DFT results

crystal	symmetry	case	theory	workfunction [eV]
V2Hf3Ge3 (0001) surface	P63/mcm, no. 193	-	r2SCAN meta-GGA	3.77
AlIr3Y3 (011) surface	Cmcm, no. 63	-	r2SCAN meta-GGA	3.18
Ir3Ni (112) surface	I4/mmm, no. 139	-	r2SCAN meta-GGA	5.34
Ni8Zr3Mg (11-20) surface	R3m, no. 160	NM calculation	r2SCAN meta-GGA	4.09
Fe3Zr2Si (11-22) surface	P63/mmc, no. 194	-	r2SCAN meta-GGA	3.81
Cu2MgY2 (210) surface	P4/mbm, no. 127	-	r2SCAN meta-GGA	3.27
UVC2	Pnma	(102) surface	r2SCAN meta-GGA	2.91
Cu2AgSbS4 (102) surface	I-42m, no. 121	-	r2SCAN meta-GGA	5.58
MgGaAl	Pnma	(100) surface	r2SCAN meta-GGA	3.52
La2IrCu3	R-3m	(21-31) surface	r2SCAN meta-GGA	2.70
Sn3Pd5Ba2 (010) surface	Ibam, no. 72	-	r2SCAN meta-GGA	3.50
CuTi3O (010) surface	Cmcm, no. 63	-	r2SCAN meta-GGA	3.80
Al4Ta2Zr (301) surface	I4/mmm, no. 139	-	r2SCAN meta-GGA	3.95
PtScSi2 (101) surface	Pnma, no. 62	-	r2SCAN meta-GGA	4.21
ScPtCu2	P4/mmm	(221) surface	r2SCAN meta-GGA	4.06
ScB12 (110) surface	Fm-3m, no. 225	-	DFT (PBEsol)	4.12
Hf2Si (332) surface	I4/mcm, no. 140	-	r2SCAN meta-GGA	4.08
AlV (100) surface	Cmmm, no. 65	-	r2SCAN meta-GGA	3.98
L12 SnNi3 (110) surface	Pm-3m, no. 221	NM calculation	r2SCAN meta-GGA	4.20
NbGaSi	Cmcm	(151) surface	r2SCAN meta-GGA	4.11
Mn3ReNb2 (10-12) surface	P63/mmc, no. 194	-	r2SCAN meta-GGA	3.98
Nb2TiC2 (10-1) surface	C2/c, no. 15	-	r2SCAN meta-GGA	3.84
Zr4SiC3 (10-12) surface	P63/mmc, no. 194	-	r2SCAN meta-GGA	3.40
Sc2BiO2 (101) surface	I4/mmm, no. 139	-	r2SCAN meta-GGA	4.05
Mo4W3Nb2 (10-10) surface	P-3m1, no. 164	-	r2SCAN meta-GGA	3.96
AlPd3 (211) surface	Pm-3m, no. 221	-	r2SCAN meta-GGA	4.66
Ho5Tl3	I4/mcm	(102) surface	r2SCAN meta-GGA	3.55
AlB2-type Ni2Th (11-22) surface	-	NM calculation	r2SCAN meta-GGA	3.33
NiFe3 (010) surface	Cmmm, no. 65	-	r2SCAN meta-GGA	4.71
TaBaO3 (110) surface	Pm-3m, no. 221	-	r2SCAN meta-GGA	3.17
ordered RhIn0.75Ga0.25 (110) surface	P4/mmm, no. 123	-	r2SCAN meta-GGA	4.59
IrInO4 (010) surface	P2/c, no. 13	-	r2SCAN+rVV10	5.43